Compound & Space group & Case & experiment & Functional & Remark & Result \\
\hline
MoSTe3W & #156 & niobium incorporated on the molybdenum sublattice (NbMo), 1 in 4 & - & PBE & doubtful: it includes the strain energy of another functional's geometry & substitution energy -1.04 eV \\
ordered Si0.25Ge0.75S2 & #5 & neutral sulfur monovacancy (VS) (site 2 of 4), 24-atom cell, from the pure elements & - & r²SCAN+rVV10 & doubtful: it includes the strain energy of another functional's geometry & formation energy 2.43 eV \\
nickel monosilicide (NiSi) & #59 & (001) face, 4.7 Å film & - & r²SCAN & - & surface energy 1.82 J/m2 \\
indium(II) telluride (InTe) & #194 & 2D slab, 3 layers & - & PBE+D3(BJ) & - & cleavage energy 0.30 J/m2 \\
Sn2Ge6TeSSe6 & Cm & - & - & rVV10 & - & formation energy -0.30 eV/atom \\
Pt3S2Se4 & P3m1 & neutral S vacancy (site 2 of 2), 36-atom cell, from the pure elements & - & MACE-MPA-0 (machine-learned potential) & doubtful: it includes the strain energy of another functional's geometry & formation energy 1.23 eV \\
K2LiP & Cmcm & - & - & HSE06 & - & calculated band gap 1.53 eV \\
Au & Im-3m & (110) surface, 6.9 Å film & Au (Fm-3m): mean surface energy 1.4 J/m² (solid-vapor) & PBE+D3(BJ) & doubtful: it includes the strain energy of another functional's geometry & surface energy 1.37 J/m2 \\
PbCdSeTe & R3m & (11-20) surface, 6.5 Å film & - & PBE & - & surface energy 0.17 J/m2 \\
ordered GaTe0.5Se0.5 & #187 & mercury incorporated on the gallium sublattice (HgGa) (next to 1 Ga and 3 Te), 1 in 16 & - & LDA & - & calculated gap between filled and empty levels 0.000 eV \\
SSeW & - & 2D slab & - & HSE06@PBE & doubtful & electron affinity 3.71 eV \\
(110)-oriented orthorhombic chromium(III) vanadate surface & - & 13.8 Å film & - & PBE & - & electron affinity 4.41 eV \\